Formula & Space group & System & Functional & Remark & Result \\
\hline
VGe2 & P6222 & - & revTPSS & - & N(E) within ~0.2 eV of E$_{F}$ 0.613 states/eV per atom \\
GaCu$_{3}$ & Fm$\bar{3}$m & - & WC & - & theoretical band gap 0.00 eV \\
NbPdAg & I4mm & - & PBEsol & - & mean atomic volume 16.1 Å³ per atom \\
In$_{2}$Ru$_{8}$Sc$_{5}$Hf & P2/m & - & PBEsol & - & N(E) within ~0.4 eV of E$_{F}$ 0.828 states/eV per atom; Voigt–Reuss–Hill shear modulus 73.48 GPa; Young's modulus (Voigt–Reuss–Hill average) 192.9 GPa; Poisson's ratio (Hill) 0.313; polycrystalline longitudinal sound velocity 5.373 km s⁻¹; transverse wave speed c$_{T}$ in a polycrystalline solid 2.805 km s⁻¹ \\
IrMo$_{8}$ & I4/mmm & - & PET-OMat-S (machine-learned potential) & without LO-TO splitting & maximum zone-center phonon frequency (no LO-TO splitting) 238 cm^-1 \\
Se2Cl & C2/m & - & RPA@r²SCAN & doubtful: it includes the strain energy of another functional's geometry & enthalpy of formation -0.09 eV per atom \\
GaMgF$_{5}$ & C2/c & -2.4% biaxial strain in the (100) plane & HSE06 & - & largest F–ligand distance in the first coordination shell 1.989 Å; out-of-plane strain ε$_{⊥}$ for the (100) orientation 0.296 % \\
Be$_{4}$CsSb$_{3}$ & P4/mmm & - & WC & - & N(E) within ~0.2 eV of E$_{F}$ 0.046 states/eV per atom \\
W$_{3}$V & Immm & - & SevenNet-l3i5 (machine-learned potential) & without LO-TO splitting & maximum zone-center phonon frequency (no LO-TO splitting) 218 cm^-1 \\
SnHgF$_{6}$ & R$\bar{3}$ & - & PBEsol & - & mean atomic volume 15.5 Å³ per atom \\
Fe$_{7}$Si$_{2}$O$_{12}$ & C2/c & - & r2SCAN & without LO-TO splitting & maximum zone-center phonon frequency (no LO-TO splitting) 848 cm^-1 \\
Ga2Al2AsSb3 & Pmm2 & Pmm2 order & PBEsol & - & theoretical band gap 0.18 eV \\